DFT results

With rev-vdW-DF2, we obtain for the dissociation of adsorbed CH$_3$C(C)CHC(CH$_2$)CH$_3$ into adsorbed CH$_3$C(C)CHC(CH)CH$_3$ and H on Ru(0001) (remark: not checked against measurements) a reaction energy with each species adsorbed separately of -0.51 eV.